Calculated properties

shorted FeCAP made of (001)-oriented Pca21 ZrO$_{2}$ and (111)-oriented, nitrogen-terminated VN electrodes, abrupt monodomain MFM stack, ferroelectric of 8 cation layers, rs-VN strained to its lattice, P with respect to cubic fluorite by r2SCAN+rVV10 (remark: not checked against measurements) -> mean cation–anion relative polar displacement along the plane normal in the bulk 0.29 Å
shorted FeCAP made of (001)-oriented Pca21 Hf$_{0.5}$Zr$_{0.5}$O$_{2}$ and (111)-oriented, niobium-terminated NbN electrodes, 8 cation layers, ordered alloy, rock-salt NbN strained to match the film, abrupt interfaces, single domain, polarization referenced to cubic fluorite by r2SCAN+rVV10 (remark: not checked against measurements) -> mean cation–anion relative polar displacement along the plane normal in the bulk 0.29 Å
short-circuited capacitor of tetragonal P4mm KNbO$_{3}$(001) with Ru-terminated RuAl(001) electrodes, single-domain KO-terminated slab, 17 cation layers thick, CsCl-type RuAl constrained to the slab's in-plane lattice, abrupt contacts by r2SCAN+rVV10 (remark: not checked against measurements) -> mean cation–anion relative polar displacement along the plane normal in the bulk 0.14 Å
a shorted capacitor of wurtzite Al0.67Sc0.33N (0001) between SrO-ended SrIrO3(001) electrodes, 8 cation planes thick, ordered alloy with zigzag chains of the rarer cation, cubic perovskite SrIrO3 strained to fit the film, single domain, polarity named as it started by r2SCAN+rVV10 (remark: not checked against measurements) -> mean cation–anion relative polar displacement along the plane normal in the bulk 0.50 Å